When the intermediate in the aqueous cleavage of the Si-Sb bond of SiH2(OH)-SbH2 (a cluster model of antimony-doped silicon) by HF with H3O⁺ (3 further explicit waters, etchant at 1 mol/L, its parts already together, associative path; at this point: adduct) is calculated with ωB97M-V/SMD//B3LYP-D4, the Wiberg bond index of the Si–Sb bond to the leaving group is 0.94, the IAO net charge q(Si) of the central atom is 0.94 e, the IAO charge on the leaving Sb is 0.12 e and the new-bond Si–F Wiberg index is 0.33.